Computed values

Formula & Space group & System & Theory & Result & experimental value \\
\hline
MnSiN$_2$ & I-42d & - & r²SCAN & site magnetic moment (max.) 3.80 μB; μ_0M_s 0.00 T; energy advantage of parallel spin alignment over the best alternative arrangement -350 meV per magnetic atom & - \\
ordered Sr$_{0.5}$Ca$_{1.5}$Cd & P6/mmm & - & r²SCAN, for the best-conducting or the mean polarisation & lowest plasmon energy ħω_p (highest-conductivity or averaged polarization) 3.58 eV & - \\
zinc-blende InSb & - & - & Boltzmann transport at a constant relaxation time (r²SCAN's bands fitted to HSE06's, with spin-orbit coupling) & peak thermoelectric power factor (PF) for electrons at room temperature with a constant relaxation time of 10 fs 0.4 μW/(cm K²); n-type PF_max (best axis, 300 K, τ = 10 fs) 0.4 μW/(cm K²); power factor S²σ at optimal hole doping at room temperature for a relaxation time of 10 fs 4.0 μW/(cm K²); (S²σ)_max for hole doping along the highest-PF axis (CRTA, τ = 10 fs, T = 300 K) 4.0 μW/(cm K²); inertial (conductivity) effective mass at room temperature with 10²⁰ holes/cm³ 0.37 m₀; Seebeck coefficient at room temperature and a hole concentration of 10²⁰ cm⁻³ in the constant relaxation time approximation 68 μV K⁻¹ & - \\
VO & Pmmn & (101) surface & r²SCAN & VBM depth below vacuum 1.98 eV & - \\
BaZn$_2$As$_2$ & P-3m1 & temperature: 300 & r²SCAN & c-axis κ$_{lat}$ at room temperature from first-principles Boltzmann transport (r²SCAN) 2.95 W/(m K) & - \\
YScO2(O2) & Cm & - & r²SCAN & ΔH$_f$ -3.16 eV/atom & - \\
Re$_2$MnCuSi$_5$ & Imm2 & - & r²SCAN & bulk modulus B 241 GPa & - \\
LaHSe & P-6m2 & - & r²SCANh & V/N 19.9 Å³/atom & - \\
Sb2TeSe2 & Pnma & (301) surface & r²SCAN+D4 & surface formation energy 0.20 J m⁻² & - \\
Mg$_3$Bi$_2$ & I-42d & - & r²SCAN & mass per unit volume 5.20 g/cm3; ΔE vs. competing phases -95 meV atom⁻¹; energy of cohesion 2.27 eV/atom & Mg3Bi2 (P-3m1): density = 5.945 g/cm³ (298 K) \\
HgZn$_2$S$_3$ & Fdd2 & - & r²SCAN & phononic thermal conductivity κ$_{ph}$ parallel to the crystallographic a axis at room temperature from the BTE at the r2SCAN level 1.50 W/(m K); κ$_L$ along b at room temperature (r2SCAN, phonon BTE) 1.69 W/(m K); c-axis κ$_{lat}$ at room temperature from first-principles Boltzmann transport (r²SCAN) 1.88 W/(m K); phonon MFP at 50% of cumulative κ$_L$ at room temperature from the Boltzmann transport equation with r2SCAN 50.7 nm; average lattice thermal conductivity κ$_L$ at room temperature without isotope scattering (Boltzmann transport equation, r2SCAN) 1.71 W/(m K); r2SCAN BTE 4ph share of heat-carrying phonon scattering at room temperature 25.4 % & - \\
tetragonal PbTiO$_3$ & - & - & r²SCAN & ΔH$_f$ -2.55 eV/atom & formation enthalpy = -2.4847 eV/atom (macedonite, 298.15 K) \\
Pt$_3$GeO$_8$ & P2/m & - & HSE & computed min. direct gap 1.73 eV; computed band-gap energy (incl. SOC) 1.78 eV; mass per unit volume 10.55 g/cm3; ΔE vs. competing phases 2 meV atom⁻¹ & - \\
Cu$_{11}$Zn$_4$GeSe$_{16}$ & R3m & - & r²SCAN & min. plasma freq. over all directions 1.40 eV; highest Drude plasma frequency along any direction 2.25 eV; plasma energy along the a direction 2.25 eV; intraband plasma frequency for b-axis polarisation 2.25 eV; c-axis plasma energy ħω_p 1.40 eV; RMS Fermi velocity v$_F$,rms 2.26 10⁵ m/s & - \\
NiNb2O6 & Pbcn & - & HSE06, on the structure from r²SCAN+U, of the electrons alone, at long wavelengths & refractive index n 2.229; optical birefringence 0.114 & - \\
Tm2CdO2Cl4 & P-3m1 & temperature: 300, mass of: Cd, mass: 65.4 & Boltzmann equation in r²SCAN+D4, with Cd's mass set to 65.4 & coherence fraction κ$_C$/(κ$_P$ + κ$_C$) at room temperature from r2SCAN BTE calculations with one element's mass modified 2.00 %; four-phonon scattering fraction for heat-carrying modes at room temperature from the Boltzmann transport equation with r2SCAN and an altered atomic mass for one element 8.0 %; phonon MFP at 50% κ$_L$ accumulation at room temperature from the r2SCAN BTE with the atomic mass of one element modified 31.9 nm; r2SCAN phonon thermal conductivity in the a direction at room temperature from Boltzmann transport theory with one element's mass artificially altered 10.68 W/(m K); κ$_l$,b (300 K, BTE, r2SCAN, mass substitution on one element) 10.68 W/(m K); c-axis lattice thermal conductivity at room temperature from the Boltzmann transport equation in r2SCAN with the atomic mass of one element altered 0.40 W/(m K) & - \\
scheelite-type DyNbO$_4$ & - & - & r²SCAN & high-frequency dielectric constant 4.45; min ω$_{opt}$(Γ) 106 1/cm; maximum zone-center phonon frequency with LO-TO splitting 828 1/cm; average polar-mode frequency ⟨ω⟩ 179 1/cm & - \\
Pb$_3$O$_4$ & Pbam & - & r²SCAN & largest principal value of the r2SCAN BTE lattice thermal conductivity tensor at room temperature 3.04 W/(m K) & - \\
CuNiV2O7 & P21/c & - & r²SCAN & mass per unit volume 4.45 g/cm3; ΔE vs. competing phases 12 meV atom⁻¹; energy of cohesion 5.41 eV/atom & - \\
Ba$_2$AuP & Fm-3m & - & r²SCAN+rVV10 & mass per unit volume 6.98 g/cm3 & - \\
NaSc2PS2 & P-3m1 & - & G0W0 from r²SCAN, with spin-orbit coupling where it matters, averaged at 300 K, over all directions & average electron effective mass (G0W0) 0.48 m₀ & - \\
CaY$_3$O$_2$N$_2$ & I4/mmm & - & r²SCAN & mass per unit volume 5.36 g/cm3; ΔE vs. competing phases 51 meV atom⁻¹; energy of cohesion 6.28 eV/atom; DOS(E$_F$) 0.17 per eV per atom & - \\
Hf$_2$IrCuGe$_2$ & I-42d & - & HSE & ΔH$_f$ -0.70 eV/atom & - \\
KNbSe$_2$(0001) surface & P6$_3$/mmc & - & r²SCAN+rVV10 & surface formation energy 0.65 J m⁻² & - \\